## CH2CF2 adsorbed on Rh(100)
rev-vdW-DF2 results
remark: this method missed its lab check on binding energies
harmonic free energy of adsorption at 10 Pa and 200 °C: -0.16 eV
harmonic free energy of adsorption at 10 Pa and 300 °C: 0.09 eV
harmonic free energy of adsorption at 10 Pa and 400 °C: 0.34 eV

## NiI2 adsorbed on Ni/Si-terminated NiSi(010) (axes b < a < c)
optB88-vdW//rev-vdW-DF2 results
remark: the same calculation in rev-vdW-DF2 missed its lab check on binding energies
harmonic free energy of adsorption at 10 Pa and 200 °C: -2.93 eV
harmonic free energy of adsorption at 10 Pa and 300 °C: -2.65 eV
harmonic free energy of adsorption at 10 Pa and 400 °C: -2.38 eV

## Ni(CO)4 on the mixed aluminum/nickel-terminated NiAl (110) surface
rev-vdW-DF2 results
remark: this method missed its lab check on binding energies
harmonic free energy of adsorption at 10 Pa and 200 °C: -0.41 eV
harmonic free energy of adsorption at 10 Pa and 300 °C: -0.15 eV
harmonic free energy of adsorption at 10 Pa and 400 °C: 0.12 eV

## MoOBr3 adsorbed on Si-terminated Mo5Si3(110)
rev-vdW-DF2 results
remark: this method missed its lab check on binding energies
harmonic free energy of adsorption at 10 Pa and 200 °C: -2.06 eV
harmonic free energy of adsorption at 10 Pa and 300 °C: -1.74 eV
harmonic free energy of adsorption at 10 Pa and 400 °C: -1.42 eV

## SiCl2I2 adsorbed on Co/Si-terminated CoSi2(110)
r2SCAN+rVV10//rev-vdW-DF2 results
remark: the same calculation in rev-vdW-DF2 missed its lab check on binding energies
harmonic free energy of adsorption at 10 Pa and 200 °C: 0.28 eV
harmonic free energy of adsorption at 10 Pa and 300 °C: 0.54 eV
harmonic free energy of adsorption at 10 Pa and 400 °C: 0.80 eV

## Al(iPr-amd)I2 on the Al-terminated Ni2Al3(10-11) surface, iPr-amd: N,N'-diisopropylacetamidinate
r2SCAN+rVV10//rev-vdW-DF2 results
remark: the same calculation in rev-vdW-DF2 missed its lab check on binding energies; some starts fell apart, so it may be short-lived
harmonic free energy of adsorption at 10 Pa and 200 °C: -0.53 eV
harmonic free energy of adsorption at 10 Pa and 300 °C: -0.18 eV
harmonic free energy of adsorption at 10 Pa and 400 °C: 0.16 eV

## C2H4 adsorbed on Al-terminated D023-ZrAl3(110)
optB88-vdW//rev-vdW-DF2 results
remark: the same calculation in rev-vdW-DF2 missed its lab check on binding energies
harmonic free energy of adsorption at 10 Pa and 200 °C: 0.13 eV
harmonic free energy of adsorption at 10 Pa and 300 °C: 0.38 eV
harmonic free energy of adsorption at 10 Pa and 400 °C: 0.62 eV

## C2H4 adsorbed on Al/Cu-terminated θ-CuAl2(101)
rev-vdW-DF2 results
remark: this method missed its lab check on binding energies
harmonic free energy of adsorption at 10 Pa and 200 °C: 0.68 eV
harmonic free energy of adsorption at 10 Pa and 300 °C: 0.92 eV
harmonic free energy of adsorption at 10 Pa and 400 °C: 1.16 eV

## HfBr4 on the mixed hafnium/nitrogen-terminated HfN (100) surface
r2SCAN+rVV10//rev-vdW-DF2 results
remark: the same calculation in rev-vdW-DF2 missed its lab check on binding energies
harmonic free energy of adsorption at 10 Pa and 200 °C: -3.70 eV
harmonic free energy of adsorption at 10 Pa and 300 °C: -3.41 eV
harmonic free energy of adsorption at 10 Pa and 400 °C: -3.13 eV

## SiBr2 on a ScSi(010) surface terminated by both Sc and Si atoms (indexed with c < a < b)
RPBE//rev-vdW-DF2 results
remark: the same calculation in rev-vdW-DF2 missed its lab check on binding energies
harmonic free energy of adsorption at 10 Pa and 200 °C: -1.28 eV
harmonic free energy of adsorption at 10 Pa and 300 °C: -1.02 eV
harmonic free energy of adsorption at 10 Pa and 400 °C: -0.77 eV

## MoCl4/MoSi2(110) (tetragonal phase, Mo/Si-terminated)
r2SCAN+rVV10//rev-vdW-DF2 results
remark: the same calculation in rev-vdW-DF2 missed its lab check on binding energies
harmonic free energy of adsorption at 10 Pa and 200 °C: -3.60 eV
harmonic free energy of adsorption at 10 Pa and 300 °C: -3.31 eV
harmonic free energy of adsorption at 10 Pa and 400 °C: -3.02 eV

## cyclo[C(CO)CHCHCHCH]* on Ir(100)
r2SCAN+rVV10//rev-vdW-DF2 results
remark: the same calculation in rev-vdW-DF2 missed its lab check on binding energies
harmonic free energy of adsorption at 10 Pa and 200 °C: -3.14 eV
harmonic free energy of adsorption at 10 Pa and 300 °C: -2.84 eV
harmonic free energy of adsorption at 10 Pa and 400 °C: -2.54 eV

## cyclo[CH(CH2CH3)CH2CH2CH2CH2] adsorbed on Al/Ru-terminated RuAl(110)
r2SCAN+rVV10//rev-vdW-DF2 results
remark: the same calculation in rev-vdW-DF2 missed its lab check on binding energies; the slab's lower magnetic state isn't used
harmonic free energy of adsorption at 10 Pa and 200 °C: 0.13 eV
harmonic free energy of adsorption at 10 Pa and 300 °C: 0.41 eV
harmonic free energy of adsorption at 10 Pa and 400 °C: 0.67 eV

## Mo(C6H6)2 adsorbed on Mo(111)
optB88-vdW//rev-vdW-DF2 results
remark: the same calculation in rev-vdW-DF2 missed its lab check on binding energies
harmonic free energy of adsorption at 10 Pa and 200 °C: -0.19 eV
harmonic free energy of adsorption at 10 Pa and 300 °C: 0.07 eV

## CH3CH2CH2CH3 adsorbed on the Al/Cu-terminated (001) surface of η2-CuAl, indexed with b < c < a
rev-vdW-DF2 results
remark: this method missed its lab check on binding energies
harmonic free energy of adsorption at 10 Pa and 200 °C: 0.70 eV
harmonic free energy of adsorption at 10 Pa and 300 °C: 0.92 eV
harmonic free energy of adsorption at 10 Pa and 400 °C: 1.14 eV

## CO adsorbed on Si/Ti-terminated Ti5Si3(0001)
r2SCAN+rVV10//rev-vdW-DF2 results
remark: the same calculation in rev-vdW-DF2 missed its lab check on binding energies; run without spin, with rev-vdW-DF2's change with spin added; the program warned about an electronic state
harmonic free energy of adsorption at 10 Pa and 200 °C: -1.53 eV
harmonic free energy of adsorption at 10 Pa and 300 °C: -1.28 eV
harmonic free energy of adsorption at 10 Pa and 400 °C: -1.04 eV